Task: estimate the rev-vdW-DF2 result for CH<sub>3</sub>CHO on the Al/Ru-terminated (110) surface of RuAl.
Answer: closest C(ads)–Ru(surf) contact 2.17 Å, closest H(ads)–Ru(surf) contact 1.75 Å, closest O(ads)–Al(surf) contact 1.90 Å, closest O(ads)–Ru(surf) contact 2.25 Å, largest C-H bond length inside the adsorbate 1.28 Å and carbon–carbon bond length in the adsorbate 1.51 Å